Simulation summary

With PBEsol, we obtain for a neutral Si vacancy in FeB-type TiSi (Pnma) (32-atom cell, Si-rich) (remark: doubtful: it includes the strain energy of another functional's geometry) an energy of formation of 3.18 eV.
With optB88-vdW, we obtain for an YGa2(11-20) slab (P6/mmm, #191) (8.5 Å slab) a WF of 4.22 eV.
Calculations on a zirconium dopant on a titanium site (Zr(Ti)) in HfTiN2 (P4/mmm, #123) (Zr doping level: 12.5%) with PBE yield a DOS within ~0.4 eV of E_F of 0.377 states/eV per atom.
With PBE, we obtain for a dhcp Al(0001) slab (11.8 Å slab) an average nearest-neighbour interatomic distance of 2.840 Å, a height difference between the highest and lowest nuclei in the film of 9.478 Å and a minimum interatomic distance of 2.840 Å.
Calculations on SnHfS3 (Pnma, #62) with HSE06@PBE yield a computed bandgap of 1.44 eV.
With PBE, we obtain for Fe3Co2Ni (P2/m) a unit cell dimension a of 3.928 Å, a unit-cell edge length b of 3.001 Å, a unit-cell parameter c of 6.195 Å, a mass per unit volume of 8.245 g/cm³, an average nearest-neighbour interatomic distance of 2.460 Å and a mean Ni–neighbor distance (14 nearest neighbors) of 2.631 Å.
With PBE, we obtain for a slab model of the (110) surface of HfZrZn (approximately 9 Å thick, with Cd on the outermost Zn sites) a computed bandgap of 0.00 eV.
Calculations on the (11-20) surface of SnGe2Se3 (P3m1) (4.0 Å film) with SevenNet-l3i5 (machine-learned potential) yield an E_surf of 0.14 J m-2.
Calculations on Al4BSbAs4 (Imm2, #44) with PBEsol yield a mass per unit volume of 4.091 g/cm³, an average nearest-neighbour interatomic distance of 2.333 Å, a unit cell dimension a of 3.940 Å, a unit-cell edge length b of 19.71 Å, a unit-cell parameter c of 5.647 Å and an average nearest-neighbor distance for antimony atoms of 2.346 Å.
With r2SCAN, we obtain for C substituting for N (next to 2 Ge and 2 Hf) in Hf3Ge3N8 (Imm2) (12.5% C) a unit cell dimension a of 6.016 Å, a unit-cell edge length b of 6.255 Å, a unit-cell parameter c of 9.148 Å, a mean distance between the dopant and its 4 nearest neighbours of 2.145 Å and a relative change in mean atomic volume of 2.595 %.
Calculations on a LiInS2(11-20) slab (R3m, #160) (7.5 Å slab) with PBEsol yield an ionisation energy of 6.40 eV.
With PBEsol, we obtain for neutral copper on the nickel site (Cu(Ni)) in NiCuZn2 (Pmmm, #47) (cell size N_atoms = 32) an average outward displacement of the defect's nearest neighbors of 0.013 Å and a maximum host-atom displacement of 0.027 Å.
With PBE, we obtain for SiGe3C4 (P-43m, #215) a bulk modulus B of 182 GPa.
With HSE06, we obtain for a NbP2(100) slab (C2/m, #12) (3.9 Å slab) a computed bandgap of 0.00 eV.
With PBEsol, we obtain for a LaRu2As2(100) slab (I4/mmm, #139) (6.3 Å slab) a DOS within ~0.2 eV of E_F of 0.765 states/eV per atom.
Calculations on Sc2GaAlN4 (P3m1, #156) with PBEsol yield a computed bandgap of 2.71 eV.